Computed values

PBEsol+D3(BJ) predicts that LaCu2GaSn in P4/nmm (remark: doubtful: it includes the strain energy of another functional's geometry) has a formation energy of -0.5 eV per atom.

PET-OMat-S (machine-learned potential) predicts that CrAu8 in I4/mmm has a formation energy of 0.0 eV per atom.

vdW-DF3-opt1 gives Ca2Pd3Ga in R-3m a formation energy of -0.8 eV per atom.

r2SCAN+SOC predicts that TaMoW2B2 in Cmmm (remark: doubtful: it includes the strain energy of another functional's geometry) has a formation energy of -0.4 eV per atom.

GAM gives CsHgTlCl6 in P312 (remark: doubtful: it includes the strain energy of another functional's geometry) a formation energy of -1.0 eV per atom.

PET-OMat-S (machine-learned potential) predicts that Ag2Cu3Al2 in P3m1 has a formation energy of 0.0 eV per atom.

HSE06 predicts that Ta2MoGe2Si4 in C2 (remark: doubtful: it includes the strain energy of another functional's geometry) has a formation energy of -0.4 eV per atom.

SCAN+rVV10 gives MnBeTe2 in Cm (remark: not the ground state; doubtful: it includes the strain energy of another functional's geometry) a formation energy of -0.4 eV per atom.

r2SCAN predicts that BaScIrO6 in P312 has a formation energy of -2.1 eV per atom.

vdW-DF2 predicts that Fe2ZnAl in I-4m2 (remark: doubtful: it includes the strain energy of another functional's geometry) has a formation energy of -0.1 eV per atom.

r2SCAN predicts that MgW4Ir5 in P4/mmm has a formation energy of -0.3 eV per atom.

PET-OMat-S (machine-learned potential) predicts that Ca5Pb3 in P63/mcm has a formation energy of -0.5 eV per atom.

HSE06 gives K2TlInAu4I8 in P222 a formation energy of -0.7 eV per atom.

PET-OMat-S (machine-learned potential) gives CsAgRuBr3Cl3 in P1 a formation energy of -0.9 eV per atom.

rVV10 gives a sheet of ZrMoS2Te2 in Cm (1 layer) a formation energy of -0.7 eV per atom.

rVV10 predicts that a two-dimensional (2D) nanosheet of PtSe4 in P21/c (1 layer) has a formation energy of 0.0 eV per atom.